According to PET-OMat-S (machine-learned potential), MnPt₇ in I4/mmm, No. 139 has a shear modulus (Hill average) of 59.61 GPa, a Young's modulus (Hill average) of 162.2 GPa, an elastic constant C11 of 245.2 GPa, an elastic constant C12 of 174.7 GPa, an elastic constant C13 of 166.1 GPa and an elastic constant C33 of 237.4 GPa.

According to MACE-MPA-0 (machine-learned potential), Mo₄CuPt₂Ni in Amm2, No. 38 has a shear modulus (Hill average) of 75.16 GPa, a Young's modulus (Hill average) of 204.1 GPa, a Poisson's ratio (Hill average) of 0.358, a longitudinal speed of sound in a polycrystal of 5.133 km/s, a transverse speed of sound in a polycrystal of 2.414 km/s and an elastic Debye temperature of 332.3 K.

At the SevenNet-0 (machine-learned potential) level, YCu2Ga2 in P4/nmm shows a shear modulus (Hill average) of 19.34 GPa, a Young's modulus (Hill average) of 54.32 GPa, an elastic constant C11 of 113.4 GPa, an elastic constant C12 of 84.56 GPa, an elastic constant C13 of 85.08 GPa and an elastic constant C33 of 114.7 GPa.

According to PET-OMat-S (machine-learned potential), EuHg in R-3m, No. 166 (remark: doubtful: it relaxed to a cell whose proportions differ from the given one's by over 8%) has a shear modulus (Hill average) of 9.14 GPa, a Young's modulus (Hill average) of 24.69 GPa, a highest zone-centre vibration of the computed cell of 86.45 cm⁻¹, an energy relative to the CsCl type structure of 153.6 meV/atom, a Poisson's ratio (Hill average) of 0.350 and a longitudinal speed of sound in a polycrystal of 2.170 km/s.

According to r²SCAN, NpB₂ in P6/mmm, No. 191 (remark: doubtful) has a shear modulus (Hill average) of 176.2 GPa, a Young's modulus (Hill average) of 370.9 GPa, an elastic constant C11 of 329.4 GPa, an elastic constant C12 of -11.78 GPa, an elastic constant C13 of 61.11 GPa and an elastic constant C33 of 383.3 GPa.

At the PET-OMat-S (machine-learned potential) level, Cd5SSeTe3 in Cm shows a shear modulus (Hill average) of 14.24 GPa, a Young's modulus (Hill average) of 38.08 GPa, a Poisson's ratio (Hill average) of 0.337, a longitudinal speed of sound in a polycrystal of 3.288 km/s, a transverse speed of sound in a polycrystal of 1.631 km/s and an elastic Debye temperature of 170.3 K.

According to GGA-PBEsol, RbYBiH in R3m, No. 160 (lattice fixed to that of RbInBiH) has a shear modulus (Hill average) of 6.41 GPa, a Young's modulus (Hill average) of 17.82 GPa, an elastic constant C11 of 31.51 GPa, an elastic constant C12 of 25.54 GPa and an elastic constant C13 of 21.65 GPa.

According to PET-OMat-S (machine-learned potential), MgHf₂Ni₄Al in P312, No. 149 has a shear modulus (Hill average) of 53.59 GPa, a Young's modulus (Hill average) of 142.2 GPa, a highest zone-centre vibration of the computed cell of 349.4 cm⁻¹, an energy relative to the P-3m1 order of -1.283 meV/atom, a Poisson's ratio (Hill average) of 0.327 and a longitudinal speed of sound in a polycrystal of 4.806 km/s.

At the SOGGA11 level, Ag2Se in Pn-3m shows a shear modulus (Hill average) of 7.08 GPa, a Young's modulus (Hill average) of 19.22 GPa, an elastic constant C11 of 28.71 GPa, an elastic constant C12 of 19.27 GPa and an elastic constant C44 of 9.30 GPa.

According to PET-OMAD-S (machine-learned potential), LiBa₂CuAs₂ in P-6m2, No. 187 has a shear modulus (Hill average) of 29.70 GPa, a Young's modulus (Hill average) of 73.12 GPa, an elastic constant C11 of 90.94 GPa, an elastic constant C12 of 25.30 GPa, an elastic constant C13 of 27.72 GPa and an elastic constant C33 of 67.46 GPa.

At the PET-OMat-S (machine-learned potential) level, Pt₂Pd₃Si₄ in P3m1, No. 156 shows a shear modulus (Hill average) of 21.15 GPa, a Young's modulus (Hill average) of 60.02 GPa, an elastic constant C11 of 130.9 GPa, an elastic constant C12 of 107.0 GPa, an elastic constant C13 of 116.4 GPa and an elastic constant C33 of 212.5 GPa.

At the GGA-PBEsol level, Ag₂LiSbTe₄ in I-42m, No. 121 shows a shear modulus (Hill average) of 8.20 GPa, a Young's modulus (Hill average) of 22.67 GPa, an elastic constant C11 of 37.62 GPa, an elastic constant C12 of 27.85 GPa, an elastic constant C13 of 29.76 GPa and an elastic constant C33 of 42.54 GPa.